{"formula": "abstraction SiCl(CH3)3(g) + F(g) → SiCl(CH2)(CH3)2(g) + HF(g)", "xc": "PW6B95-D3(BJ) on a saddle from the learned potential OrbMol-v2", "remark": "not checked against measurements; DFT didn't confirm this saddle", "transition-state electronic energy relative to the separated reactants (doublet path) [kJ/mol]": -4.9}
{"formula": "β-Si3N4", "sg": "P6_3/m, hexagonal", "case": "Hf–vacancy complex (HfSi–VN), N site in a shell of 3 Si, mean radius 1.73 Å, charge states +1 and 0 with net moments of 0 μB and 1 μB respectively", "xc": "HSE06", "remark": "such barriers missed their lab check, and real ones can be far lower", "Marcus capture barrier (electron capture at charge +1) [eV]": 2.24, "classical capture barrier from the configuration-coordinate curves (hole capture at charge 0) [eV]": 0.63, "Marcus capture barrier (hole capture at charge 0) [eV]": 0.49}
{"formula": "beta-Ga2O3", "case": "P replacing O (PO), Cs-symmetric center with net charge +1 at a 3-coordinated oxygen position", "xc": "RPBE at r²SCAN's lattice", "bond length P-O (at the defect) [Å]": 1.761}
{"formula": "F/a-HfO2 at 6.7 F atoms nm⁻²", "case": "C atom (bonded to 3 H and Al; C-Al 1.94 Å) of intact adsorbed AlMe3, coverage = 0.84/nm2", "xc": "PBEsol ΔSCF on r²SCAN+rVV10 geometries", "remark": "its lab check passed, but had no case like this; one small patch, and a learned potential made the glass; the surface is metastable, as it has a lower form", "core-level C 1s binding energy (from the vacuum level of the adsorbate-free surface, calibrated to one measured line) [eV]": 288.38}
{"formula": "cubic diamond (C)", "case": "substitutional Cr dopant (CrC), charge 0, spin 1, about Td symmetry, nucleus: C with 4 C at 1.52 to 1.55 Å, 3.92 Å from the atom with the most spin, mean of 12 alike", "xc": "PBEsol on HSE06 geometries", "isotropic ¹³C hyperfine coupling a [MHz]": -0.02, "axial ¹³C hyperfine coupling b (A∥ = a + 2b) [MHz]": 0.29, "net spin on the atom (in its Voronoi cell) [electrons]": 0.000}
{"formula": "loss of one O atom from adsorbed HCOOH to the Mo(110) surface, leaving CHOH* and O*, at a CO precoverage of 7.1 per nm²", "case": "1.12 nm² surface supercell", "xc": "harmonic transition-state theory on optB88-vdW//rev-vdW-DF2", "remark": "the same calculation in rev-vdW-DF2 missed its lab check on clean surfaces' barriers; the barrier may be far too high, as the top wasn't joined to the reactant; any barrier to entering the layer is left out; no saddle, as the path falls straight to the products", "log10 of the reaction probability per collision from the gas (300 °C, if the layer doesn't block it)": 0.0}
{"formula": "O2(ads) → 2 O(ads) on Rh(100)", "xc": "RPBE//rev-vdW-DF2", "remark": "not checked against measurements", "reaction energy (each species adsorbed separately) [eV]": -2.09}
{"formula": "O vacancy with 2 H atoms added near the interface between orthorhombic Hf0.5Zr0.5O2(100) and amorphous SiO2", "case": "at a depth of 5.9 Å in orthorhombic Hf0.5Zr0.5O2, measured from interface 1", "xc": "HSE06", "remark": "one site in one model", "net spin moment (charge state +1) [μB]": 1, "largest Hirshfeld spin of one atom, on H (charge state +1) [μB]": 0.17}